Compound; Space group; Theory; DOS at EF [per eV per atom]
Zr6CoAs2; P-62m, hexagonal; DFT-r2SCAN; 0.78